DFT results

When W₂NbHfN₄ in P3m1 is calculated with GGA-PBEsol, the lowest optical phonon at the zone centre (negative if imaginary) is 62.78 cm⁻¹. When rock-salt indium nitride in Fm3̄m (-2.4% (110) biaxial strain) is calculated with GFN1-xTB (tight binding), the lowest optical phonon at the zone centre (negative if imaginary) is 248.5 cm⁻¹. We ran GGA-PBEsol on Sc₆As₂PSe₃ in C2/m and found that its lowest optical phonon at the zone centre (negative if imaginary) is 90.60 cm⁻¹. We ran GGA-PBEsol on ordered Sn₀.₅Ge₁.₅C in P3m1 (at 5 GPa) and found that its lowest optical phonon at the zone centre (negative if imaginary) is 60.98 cm⁻¹. We ran r²SCAN on ordered Si₀.₁₂₅Ge₀.₈₇₅ in P4̄m2 (uniaxially strained by -2% along [110]) and found that its lowest optical phonon at the zone centre (negative if imaginary) is 74.23 cm⁻¹. When In₃CuLa₄ in Pmm2 (uniaxially strained by +1% along [010]) is calculated with r²SCAN, the lowest optical phonon at the zone centre (negative if imaginary) is 22.15 cm⁻¹. When LiIn2NbO6 in R3 is calculated with GGA-PBEsol, the lowest optical phonon at the zone centre (negative if imaginary) is 113.1 cm⁻¹, the mean electronic relative permittivity is 4.756, the long-wavelength refractive index (mean over directions) is 2.181 and the birefringence (extraordinary less ordinary index) is -0.106. We ran GGA-PBEsol on Pt4Ni6LiAu in I4/mmm and found that its lowest optical phonon at the zone centre (negative if imaginary) is 70.43 cm⁻¹. We ran rVV10 on AgSbS2 in Pnma and found that its lowest optical phonon at the zone centre (negative if imaginary) is 11.15 cm⁻¹. When AlNb in Fd3̄m is calculated with vdW-DF2, the lowest optical phonon at the zone centre (negative if imaginary) is 187.3 cm⁻¹. When TaCo5 in Cmmm (on the lattice of TaRh5) is calculated with r²SCAN, the lowest optical phonon at the zone centre (negative if imaginary) is 82.28 cm⁻¹. We ran MACE-MPA-0 (machine-learned potential) on YVOSe2 in C2/m (at 5 GPa) and found that its lowest optical phonon at the zone centre (negative if imaginary) is 72.78 cm⁻¹. We ran r²SCAN on GaHf₂O in R3m and found that its lowest optical phonon at the zone centre (negative if imaginary) is 83.51 cm⁻¹. We ran r²SCAN on Mn₂CaP₂ in P3̄m1 (under uniaxial strain of +1.5% in the [0001] direction, other dimensions fixed) and found that its lowest optical phonon at the zone centre (negative if imaginary) is 129.8 cm⁻¹. When ordered Mg₀.₂₅Zn₀.₇₅Te in P4̄m2 is calculated with r²SCAN, the lowest optical phonon at the zone centre (negative if imaginary) is 44.12 cm⁻¹, the mean lattice thermal conductivity at 300 K is 12.78 W/(m K), the lattice thermal conductivity across the c axis at 300 K is 13.88 W/(m K), the lattice thermal conductivity along the c axis at 300 K is 10.57 W/(m K) and the mean lattice thermal conductivity at 300 K with a single isotope of each element is 13.23 W/(m K). When Ga₄Mg₂Ca in I4/mmm is calculated with HSE, the lowest optical phonon at the zone centre (negative if imaginary) is 35.45 cm⁻¹.